Simulation summary

Within DFT-r2SCAN, an O atom (bonded to 1 In, 1 Ga and 1 Zn; 3.16 Å from the defect) at an O vacancy (charge +2; the missing O was bonded to 1 In, 1 Ga and 1 Zn; nearest metals Zn at 2.3 Å, In at 2.6 Å, Ga at 2.7 Å, Zn at 3.2 Å and In at 3.4 Å) in InGaZnO4 in the amorphous state (remark: such values missed their lab check; a learned potential made the glass) is found to have a NQCC C_Q for ¹⁷O of 5.58 MHz and an EFG asymmetry parameter η of 0.41.